Computed values

ωB97M-V//ωB97X-D3(BJ) predicts that the gas-phase dissociative ionization e⁻ + GeH3Me → GeH3⁺ + CH3 + 2 e⁻ (remark: not checked against measurements) has a thermochemical threshold E_th(0 K) of 11.20 eV.

PBE0-D3(BJ)//ωB97X-D3(BJ) gives the gas-phase dissociative ionization e⁻ + SnCl3(OH) → SnCl2(OH)⁺ + Cl + 2 e⁻ (remark: not checked against measurements) a thermochemical threshold E_th(0 K) of 12.03 eV.

CCSD(T)//ωB97X-D3(BJ) predicts that the gas-phase dissociative ionization e⁻ + GeEtCl → GeEt⁺ + Cl + 2 e⁻ (remark: not checked against measurements) has a thermochemical threshold E_th(0 K) of 11.01 eV.

B2GP-PLYP-D3(BJ)//ωB97X-D3(BJ) gives dissociative ionization of gaseous Rh(SiH3)(CO) to Rh(CO)⁺ + SiH3 + 2e⁻ by electron impact (remark: not checked against measurements) a thermochemical threshold E_th(0 K) of 11.03 eV.

B2GP-PLYP-D3(BJ)//ωB97X-D3(BJ) predicts that the gas-phase reaction e + ZnClBr → ZnBr + Cl⁺ + 2e (remark: not checked against measurements) has a thermochemical threshold E_th(0 K) of 17.16 eV.

PBE0-D3(BJ)//ωB97X-D3(BJ) predicts that the gas-phase dissociative electron attachment e⁻ + MoCpMe(CO) → MoMe(CO)⁻ + Cp (remark: not checked against measurements; a ground state's spin is unsure) has a thermochemical threshold E_th(0 K) of 2.89 eV.

r2SCAN-D4//ωB97X-D3(BJ) predicts that the gas-phase dissociative electron attachment e⁻ + Si(nPr)(OMe) → Si(nPr) + OCH3⁻ (remark: not checked against measurements) has a thermochemical threshold E_th(0 K) of 3.04 eV.

CCSD(T)//ωB97X-D3(BJ) gives the gas-phase dissociative ionization e⁻ + InEtCl2 → InCl2⁺ + C2H5 + 2 e⁻ (remark: not checked against measurements) a thermochemical threshold E_th(0 K) of 10.66 eV.

B2GP-PLYP-D3(BJ)//ωB97X-D3(BJ) gives the gas-phase dissociative ionization e⁻ + MoPhCl5 → MoCl5⁺ + Ph + 2 e⁻ (remark: not checked against measurements) a thermochemical threshold E_th(0 K) of 10.06 eV.

PBE0-D3(BJ)//ωB97X-D3(BJ) gives the gas-phase ion-pair formation e⁻ + RuH(PF3) → RuH⁺ + PF3⁻ + e⁻ (remark: not checked against measurements; a ground state's spin is unsure) a thermochemical threshold E_th(0 K) of 10.51 eV.

PBE0-D3(BJ)//ωB97X-D3(BJ) predicts that the gas-phase dissociative ionization e⁻ + CF3CF=CHF → CHF=CF + CF3⁺ + 2 e⁻ (parent molecule: (Z)-1,2,3,3,3-pentafluoropropene) has a thermochemical threshold E_th(0 K) of 13.59 eV.

B2GP-PLYP-D3(BJ)//ωB97X-D3(BJ) gives the electron-attachment-induced fragmentation of vapor-phase SnCl4 into SnCl3⁻ and neutral Cl (remark: not checked against measurements) a thermochemical threshold E_th(0 K) of -0.64 eV.

B2GP-PLYP-D3(BJ)//ωB97X-D3(BJ) predicts that CuF(g) + e⁻ → Cu(g) + F⁻(g) (remark: not checked against measurements) has a thermochemical threshold E_th(0 K) of 0.77 eV.

PBE0-D3(BJ)//ωB97X-D3(BJ) predicts that the gas-phase dissociative electron attachment e⁻ + AcOMe → OAc + CH3⁻ (parent molecule: methyl acetate) (remark: not checked against measurements) has a thermochemical threshold E_th(0 K) of 3.61 eV.

CCSD(T)//ωB97X-D3(BJ) predicts that the gas-phase dissociative ionization e⁻ + CHFClI → CHFI⁺ + Cl + 2 e⁻ has a thermochemical threshold E_th(0 K) of 11.45 eV.

PBE0-D3(BJ)//ωB97X-D3(BJ) gives the gas-phase dissociative ionization e⁻ + ZrCp(OH)2 → ZrCp(OH) + OH⁺ + 2 e⁻ (remark: not checked against measurements) a thermochemical threshold E_th(0 K) of 18.24 eV.

ωB97M-V//ωB97X-D3(BJ) predicts that the gas-phase dissociative electron attachment e⁻ + MeSO3H → CH2SO2OH⁻ + H (parent molecule: methanesulfonic acid) (remark: not checked against measurements) has a thermochemical threshold E_th(0 K) of 2.07 eV.

ωB97M-V//ωB97X-D3(BJ) predicts that the gas-phase ion-pair formation e⁻ + Sn(tBu)(NMe2)2 → Sn(NMe2)2⁻ + tBu⁺ + e⁻ (remark: not checked against measurements) has a thermochemical threshold E_th(0 K) of 6.74 eV.

PBE0-D3(BJ)//ωB97X-D3(BJ) predicts that the gas-phase dissociative electron attachment e⁻ + C2F3Br → CF2CBr + F⁻ (parent molecule: bromotrifluoroethylene) (remark: not checked against measurements) has a thermochemical threshold E_th(0 K) of 1.69 eV.

CCSD(T)//ωB97X-D3(BJ) predicts that the gas-phase dissociative ionization e⁻ + Ru(CO) → Ru⁺ + CO + 2 e⁻ (remark: not checked against measurements; a large triples correction; an atom's spin-orbit lowering may be too small) has a thermochemical threshold E_th(0 K) of 9.14 eV.

r2SCAN-D4//ωB97X-D3(BJ) gives the gas-phase dissociative ionization e⁻ + TiCl4(OMe2) → TiCl3(OMe2)⁺ + Cl + 2 e⁻ (remark: not checked against measurements) a thermochemical threshold E_th(0 K) of 10.32 eV.

B2GP-PLYP-D3(BJ)//ωB97X-D3(BJ) gives the gas-phase ion-pair formation e⁻ + Htriaz → (CH3)2CHNN⁻ (as loosely held pieces) + NHiPr⁺ (rearranged) + e⁻ (parent molecule: 1,3-diisopropyltriazene) (remark: not checked against measurements) a thermochemical threshold E_th(0 K) of 6.01 eV.

B2GP-PLYP-D3(BJ)//ωB97X-D3(BJ) gives the gas-phase dissociative electron attachment e⁻ + GeMe3(tBu) → GeMe2(tBu)⁻ + CH3 (remark: not checked against measurements) a thermochemical threshold E_th(0 K) of 2.12 eV.

CCSD(T)//ωB97X-D3(BJ) predicts that the polar dissociation of an isolated AsO2Br molecule to AsO2⁺ and Br⁻ by electron impact (remark: not checked against measurements) has a thermochemical threshold E_th(0 K) of 9.52 eV.

ωB97M-V//ωB97X-D3(BJ) gives the gas-phase ion-pair formation e⁻ + AuI → Au⁺ + I⁻ + e⁻ (remark: not checked against measurements; includes a large, rough spin-orbit shift) a thermochemical threshold E_th(0 K) of 8.22 eV.

ωB97M-V//ωB97X-D3(BJ) gives the gas-phase dissociative ionization e⁻ + SeCl(SMe) → Se(SMe) + Cl⁺ + 2 e⁻ (remark: not checked against measurements) a thermochemical threshold E_th(0 K) of 15.36 eV.

r2SCAN-D4//ωB97X-D3(BJ) predicts that the gas-phase dissociative ionization e⁻ + Ni(CO)2(NH3) → Ni(CO)2 + NH3⁺ + 2 e⁻ (remark: not checked against measurements) has a thermochemical threshold E_th(0 K) of 11.04 eV.

PBE0-D3(BJ)//ωB97X-D3(BJ) gives the gas-phase dissociative ionization e⁻ + HfCp2F → HfCpF + Cp⁺ + 2 e⁻ (remark: not checked against measurements) a thermochemical threshold E_th(0 K) of 12.71 eV.

B2GP-PLYP-D3(BJ)//ωB97X-D3(BJ) predicts that the SiCl3⁺ + Si + 2e⁻ fragmentation channel of gas-phase Si(SiCl3) under electron ionization (remark: not checked against measurements) has a thermochemical threshold E_th(0 K) of 10.52 eV.

B2GP-PLYP-D3(BJ)//ωB97X-D3(BJ) predicts that the gas-phase dissociative electron attachment e⁻ + SiMe3(NC4H8) → SiMe3 + NC4H8⁻ (ligand: pyrrolidino) (remark: not checked against measurements) has a thermochemical threshold E_th(0 K) of 3.51 eV.

B2GP-PLYP-D3(BJ)//ωB97X-D3(BJ) gives the gas-phase dissociative ionization e⁻ + ReMe → Re⁺ + CH3 + 2 e⁻ (remark: not checked against measurements) a thermochemical threshold E_th(0 K) of 9.90 eV.

CCSD(T)//ωB97X-D3(BJ) predicts that the gas-phase dissociative electron attachment e⁻ + Pd(allyl)(NH2) → Pd(allyl)⁻ (rearranged) + NH2 (remark: not checked against measurements) has a thermochemical threshold E_th(0 K) of 2.04 eV.